Hg on Si's site in beta-Si3N4 (P63/m) (net spin 1 μB at charge -3 and 0 μB at charge -4) was studied in HISS (remark: it has rearranged away from the named sites; one charge is never the lowest (negative U); an unsure charge correction), where its mass-weighted displacement ΔQ between the charge states (-3/-4) equals 4.72 amu^½ Å and its largest displacement of an atom between the charge states (-3/-4) equals 0.31 Å.
Phosphorus on the aluminum site (PAl) in α-aluminum(III) oxide (total magnetization (μB): 0 for q = 0, 1 for q = -1) was studied in HISS, where its mass-weighted displacement ΔQ between the charge states (0/-1) equals 4.11 amu^½ Å and its largest displacement of an atom between the charge states (0/-1) equals 0.57 Å.
Within DD-r2SCAN, lithium on the zinc site (LiZn) in wurtzite zinc monoxide (No. 186) (total magnetization (μB): 1 for q = 0, 0 for q = -1) (remark: this level is far from its measurements) is found to have a mass-weighted displacement ΔQ between the charge states (0/-1) of 3.09 amu^½ Å and a largest displacement of an atom between the charge states (0/-1) of 0.36 Å.
S on O's site in monoclinic ZrO2 (P21/c) (on the O site with 3 Zr neighbours at a mean 2.09 Å, net spin 0 μB at charge +6 and 1 μB at charge +5, in a metastable form at charge +6) was studied in r2SCAN meta-GGA (remark: it has rearranged away from the named sites; one charge is never the lowest (negative U); an unsure charge correction), where its mass-weighted displacement ΔQ between the charge states (+6/+5) equals 10.13 amu^½ Å and its largest displacement of an atom between the charge states (+6/+5) equals 1.97 Å.
Within DD-r2SCAN, bromine on the oxygen site (BrO) in baddeleyite-type hafnium(IV) oxide (O site with 3 Hf ligands, mean bond length 2.08 Å, net spin moment 1 μB when the charge is +4 and 0 μB when it is +3) (remark: it has rearranged away from the named sites; one charge is never the lowest (negative U)) is found to have a mass-weighted displacement ΔQ between the charge states (+4/+3) of 3.81 amu^½ Å and a largest displacement of an atom between the charge states (+4/+3) of 0.19 Å.
Within r2SCAN meta-GGA, Zn on Si's site next to a vacancy of Si in diamond cubic Si (Fd-3m) (net spin 0 μB at charge 0 and 1 μB at charge -1) (remark: it has rearranged away from the named sites) is found to have a mass-weighted displacement ΔQ between the charge states (0/-1) of 0.49 amu^½ Å and a largest displacement of an atom between the charge states (0/-1) of 0.02 Å.
Manganese on the hafnium site (MnHf) in hafnium zirconate (No. 7) (total magnetization (μB): 2 for q = +1, 3 for q = 0) was studied in r2SCAN meta-GGA (remark: the spin is unsure; may be a broken-symmetry spin state), where its mass-weighted displacement ΔQ between the charge states (+1/0) equals 2.70 amu^½ Å and its largest displacement of an atom between the charge states (+1/0) equals 0.15 Å.
Within HISS, a vacancy of C in C (Fd-3m) (net spin 1 μB at charge +1 and 0 μB at charge 0) (remark: the spin is unsure; may be a broken-symmetry spin state) is found to have a mass-weighted displacement ΔQ between the charge states (+1/0) of 0.29 amu^½ Å and a largest displacement of an atom between the charge states (+1/0) of 0.03 Å.
Interstitial Ir in alpha-quartz SiO2 (P3221) (net spin 2 μB at charge +1 and 1 μB at charge 0, in a metastable form at charge +1) was studied in r2SCAN meta-GGA, where its mass-weighted displacement ΔQ between the charge states (+1/0) equals 9.38 amu^½ Å and its largest displacement of an atom between the charge states (+1/0) equals 0.56 Å.
interstitial O atom in the vicinity of the SiO2/Si3N4 interface (0.5 Å inside a-Si3N4 from interface 1, Si coordination number 2 (q = +1) and 2 (q = -2)) was studied in HSE06 hybrid DFT (remark: one site in one model; the defect moves or rebonds away from this site; its depth differs with its charge; this method missed its lab check; includes rebonding), where its mass-weighted displacement ΔQ between the charge states (0/-1) equals 20.6 amu^½ Å.
Oxygen on the carbon site (OC) in 4H-carborundum (No. 186) (k-type C site, M = 1 μB (q = +1), M = 0 μB (q = 0), metastable structure at q = +1) was studied in HSE06 hybrid DFT, where its mass-weighted displacement ΔQ between the charge states (+1/0) equals 4.06 amu^½ Å and its largest displacement of an atom between the charge states (+1/0) equals 0.57 Å.
Within DD-r2SCAN, fluorine on the nitrogen site (FN) in hexagonal gallium mononitride (total magnetization (μB): 1 for q = +1, 0 for q = 0) (remark: one charge is never the lowest (negative U)) is found to have a mass-weighted displacement ΔQ between the charge states (+1/0) of 5.19 amu^½ Å and a largest displacement of an atom between the charge states (+1/0) of 0.47 Å.
Within r2SCAN meta-GGA, the silicon-vacancy pair (SiGa–VAs) in zincblende gallium monoarsenide (No. 216) (total magnetization (μB): 0 for q = 0, 1 for q = -1) (remark: the same atoms are lower as another defect) is found to have a mass-weighted displacement ΔQ between the charge states (0/-1) of 5.50 amu^½ Å and a largest displacement of an atom between the charge states (0/-1) of 0.61 Å.
Within HSE06 hybrid DFT, interstitially incorporated H close to where the SiO2 film meets the Si(001) substrate in model 2 (7.3 Å deep in the Si from interface 1, bonds to 2 Si at charge +1 vs. 1 Si at charge -1) (remark: one site in one model; its depth differs with its charge; this method missed its lab check; includes rebonding) is found to have a mass-weighted displacement ΔQ between the charge states (+1/-1) of 4.7 amu^½ Å.
The yttrium-vacancy pair (YAl–VAl) in wurtzite aluminium nitride (No. 186) (net spin moment: 2 μB for charge +1, 3 μB for charge 0, metastable defect configuration for charge +1) was studied in DD-r2SCAN (remark: the same atoms are lower as another defect; may be a broken-symmetry spin state; the spin is unsure), where its mass-weighted displacement ΔQ between the charge states (+1/0) equals 2.09 amu^½ Å and its largest displacement of an atom between the charge states (+1/0) equals 0.19 Å.
interstitial H near the interface of Al2O3 on Al0.25Ga0.75N(0001) (1.4 Å into the amorphous Al2O3 from interface 1, the Ga face, (0001), of Al0.25Ga0.75N against Al2O3, bonded to 1 H at charge +1, bonded to 1 Al + 1 Ga at charge -1) was studied in HSE06 hybrid DFT (remark: one site in one model; the defect moves or rebonds away from this site; its depth differs with its charge; this method missed its lab check; includes rebonding), where its mass-weighted displacement ΔQ between the charge states (+1/-1) equals 6.3 amu^½ Å.
H_i near the a-HfO2/1L-WS2 interface (0.4 Å into the monolayer WS2 from interface 2, bonded to 1 O at charge +1, bonded to 1 Hf at charge -1) was studied in HSE06+D3(BJ) (remark: one site in one model; one charge is only metastable; this method missed its lab check; includes rebonding), where its mass-weighted displacement ΔQ between the charge states (+1/-1) equals 20.6 amu^½ Å.
Rhenium on the gallium site (ReGa) in indium gallium zinc oxide (No. 10) (ordered-cation model, N↑ − N↓ equivalent to 1 μB at q = +3 and 2 μB at q = +2) was studied in HSE06 hybrid DFT, where its mass-weighted displacement ΔQ between the charge states (+3/+2) equals 2.13 amu^½ Å and its largest displacement of an atom between the charge states (+3/+2) equals 0.08 Å.
interstitial H near the interface of amorphous Al2O3 on amorphous InGa3Zn2O8 (1.5 Å into the amorphous InGa3Zn2O8 from interface 2, bonded to 1 O at charge +1, bonded to 1 Al + 1 Zn at charge -1) was studied in HSE06 hybrid DFT (remark: one site in one model; one charge is only metastable; the glass itself may hold the carrier; this method missed its lab check; includes rebonding), where its mass-weighted displacement ΔQ between the charge states (+1/-1) equals 15.1 amu^½ Å.
Within HSE06 hybrid DFT, hydrogen interstitial close to the amorphous Al2O3/amorphous InGaZn4O7 interface (host a-InGaZn4O7, depth from interface 1: 1.2 Å, bonded neighbors: 1 O at q = +1, 1 In at q = -1) (remark: one site in one model; one charge is only metastable; the glass itself may hold the carrier; its depth differs with its charge; this method missed its lab check; includes rebonding) is found to have a mass-weighted displacement ΔQ between the charge states (+1/-1) of 14.8 amu^½ Å.
an O vacancy near the interface of amorphous Al2O3 on amorphous In3GaZn2O8 (1.4 Å into the amorphous Al2O3 from interface 2, at a site bonded to 3 Al) was studied in HSE06 hybrid DFT (remark: one site in one model; one charge is only metastable; a nearby site is lower; a lower state of another sort isn't counted; includes a wider rearrangement of the stack; a lower structure may be missing; this method missed its lab check; includes rebonding), where its mass-weighted displacement ΔQ between the charge states (+2/0) equals 21.5 amu^½ Å.